We ran N12 on a neutral Mg vacancy (13-fold site) in ZnAu2Mg4 (R-3m, no. 166) (supercell of 28 atoms) and found that its DOS within ~0.4 eV of EF is 0.329 states/eV per atom.
When a neutral Sr vacancy in BeSrAsH (P4/nmm, no. 129) (32-atom supercell, referenced to the pure elements) is calculated with PET-OMat-S (machine-learned potential), the ΔEf is 4.5 eV.
When thortveitite-type cobalt pyroarsenate is calculated with DFT-PBEsol (remark: doubtful: it relaxed to a cell whose proportions differ from the given one's by over 8%), the lowest optical phonon frequency at Γ (imaginary shown as negative) is -78.73 cm⁻¹.
We ran DFT-r2SCAN on the (100) face of RuWV (P4/nmm, no. 129) (6.1 Å slab) and found that its work function is 4.1 eV.
We ran TASK on fergusonite gadolinium niobate and found that its maximum local spin moment is 6.749 μB.
When the (100) surface of Ca2Pd6Sb (C2/m) (9.5 Å film) is calculated with DFT-r2SCAN, the average nearest-neighbor distance ⟨dNN⟩ is 2.670 angstrom, the slab thickness d between the centres of the outermost atoms is 7.469 angstrom and the minimum nearest-neighbour distance is 2.539 angstrom.
We ran OFR2 on ordered SrAs1.5P1.5 (Cm, no. 8) (remark: doubtful: it includes the strain energy of another functional's geometry) and found that its ΔE_mix vs. C2/m SrP3 and C2/m SrAs3 is 29.83 meV atom⁻¹.
We ran PBEsol+SOC on gadolinium ditelluride (P4/nmm, no. 129) and found that its magnetization M is 2.3 μB per atom.
We ran MACE-MPA-0 (machine-learned potential) on Te substituting for Sb (site 6 of 8) in In2Ga3Al3Sb8 (P1) (1 in 16) and found that its substitution energy E_sub is -0.2 eV.
When N on the C site (site 2 of 2) in β-niobium subcarbide (P-31m, no. 162) (1 of 9 replaced) is calculated with MACE-MPA-0 (machine-learned potential), the substitution energy E_sub is -1.0 eV.
We ran optB88-vdW on a neutral C vacancy (next to 6 Mo) in Ga2Mo3VC2 (P3m1, no. 156) (supercell of 32 atoms) and found that its DOS within ~0.4 eV of EF is 0.582 states/eV per atom.
When AlNi7 (I4/mmm, no. 139) is calculated with GAM (remark: doubtful: it includes the strain energy of another functional's geometry), the formation energy from the elements is -0.2 eV per atom.
When Pt3Fe (P4/mmm, no. 123) is calculated with DFT-PBEsol, the length of lattice vector a is 3.868 angstrom and the lattice parameter c is 3.826 angstrom.
We ran r2SCAN+D3(BJ) on Zn on the Si site in CdI2-type silicon disulfide (1 of 9 replaced) and found that its computed maximum gap around the Fermi energy is 1.378 eV and its computed HOMO-LUMO energy gap ΔEHL is 0.000 eV.
When the (001) surface of Mn5Ga6 (Immm) (5.9 Å film) is calculated with HSE12, the magnetization M is 1.8 μB per atom.
We ran HISS on Pt on the Cu site in In2Cu4TiMg (P4/mmm, no. 123) (1 of 16 replaced) and found that its DOS within ~0.4 eV of EF is 0.265 states/eV per atom.
When a two-dimensional structure of Hf4S4Te3Se is calculated with DFT-PBEsol (remark: doubtful: the reference from which the result counts may be unsound), the ΔE_mix vs. isostructural 2D HfSTe and 2D HfSSe is 1.534 meV atom⁻¹.
When the (010) face of InZn2Y8 (C2/m, no. 12) (7.7 Å slab) is calculated with DFT-r2SCAN, the average nearest-neighbor distance ⟨dNN⟩ is 3.025 angstrom, the slab thickness d between the centres of the outermost atoms is 5.751 angstrom and the minimum nearest-neighbour distance is 2.973 angstrom.
When BaAuGe (P213) is calculated with r2SCAN+SOC, the DOS within ~0.4 eV of EF is 0.460 states/eV per atom.
We ran MS-PBEl on a two-dimensional structure of V3Te2 (I4/mmm, no. 139) (2L) and found that its work function is 3.9 eV.
We ran r2SCAN+D4 on a two-dimensional structure of gallium monochloride (C2/m, no. 12) (3L) and found that its computed minimum direct band gap is 0.951 eV.
We ran DFT-r2SCAN on Mo2TiHfN4 (C2/m, no. 12) and found that its minimum nearest-neighbour distance is 2.140 angstrom.
When Cu on the Ni site (site 1 of 2) in Al4Ni2PtRu (P4/mmm, no. 123) (1 of 8 replaced) is calculated with DFT-r2SCAN, the length of lattice vector a is 4.172 angstrom, the lattice parameter c is 5.869 angstrom, the mean dopant–neighbour distance over the 8 closest atoms is 2.530 angstrom and the ΔV/V (per-atom volumes) is 0.519 %.
We ran PET-OMat-S (machine-learned potential) on the (311) face of L12 GaFe3 (5.4 Å slab) and found that its E_surf is 2.2 J m⁻².